DFT results

α-cristobalite SiO2(101) with 4.9 single silanols per nm², band of the Si-O stretch of OH bonded to Hf and Si (one mode per cell) at the reacting site after the step Hf-O-H* + InMe3 → Hf-O-InMe2* + CH4 (earlier: HfCl4 binds at O-H and loses Cl as HCl, then H2O replaces the grafted group's Cl with OH, releasing HCl (three times)), 1.6 nm² cell by rev-vdW-DF2 (remark: not checked against measurements; the product may have lower forms) -> out-of-plane IR intensity per cell 34 km/mol